Compound  Space group  Case  Functional  Remark  Result
BiSbTe3  P2/m  Mg_Sb, ordered alloy, at the chemical-potential limit that minimizes the defect formation energy, μ_Mg = -1.96 eV and μ_Sb = -0.19 eV referenced to the elements  r2SCAN+rVV10 with HSE06 band edges  an unsure finite-size correction; not checked against measurements  formation energy E_f of the defect with charge +1 for a Fermi level at the top of the valence band 1.17 eV; formation energy E_f of the defect with charge -1 for a Fermi level at the top of the valence band 0.41 eV; defect formation energy at mid-gap 0.11 eV
hexagonal lanthanum sesquioxide  P-3m1  Ir_La, best-case growth conditions for incorporation, μ_Ir = 0 eV and μ_La = -6.75 eV with the elemental standard states as zero  r2SCAN with HSE06 band edges  an unsure finite-size correction; not checked against measurements  formation energy E_f of the defect with charge -4 for a Fermi level at the top of the valence band 15.84 eV
InAl3P4  P-43m  Cr on Al's site, an ordered alloy, in the growth that favours it most, with chemical potentials relative to the elements of -0.4 eV for Cr and -0.74 eV for Al  r2SCAN with HSE06 band edges  not checked against measurements  formation energy E_f of the defect with charge +2 for a Fermi level at the top of the valence band 1.21 eV; formation energy E_f of the defect with charge +1 for a Fermi level at the top of the valence band 0.83 eV; formation energy E_f of the defect with charge 0 for a Fermi level at the top of the valence band 1.47 eV; formation energy E_f of the defect with charge -1 for a Fermi level at the top of the valence band 3.01 eV; formation energy E_f of the defect with charge -2 for a Fermi level at the top of the valence band 5.35 eV; defect formation energy at mid-gap 1.47 eV
rhombohedral lanthanum aluminium oxide  -  Bi_La, best-case growth conditions for incorporation, μ_Bi = -1.56 eV and μ_La = -8.03 eV with the elemental standard states as zero  r2SCAN with HSE06 band edges  not checked against measurements  formation energy E_f of the defect with charge 0 for a Fermi level at the top of the valence band 0.48 eV; formation energy E_f of the defect with charge -1 for a Fermi level at the top of the valence band 5.53 eV; formation energy E_f of the defect with charge -2 for a Fermi level at the top of the valence band 10.68 eV; defect formation energy at mid-gap 0.48 eV